DFT results

- low quartz (SiO$_2$), complex formed by a Sn-on-Si substitution and an O monovacancy, net spin 1 μB at charge +1 and 0 μB at charge 0: r²SCAN (remark: one charge is never the lowest (negative U); one vibration describes it poorly; from an extrapolated curve; such values missed their lab check) HR factor, q = +1, starting at the q = 0 geometry 30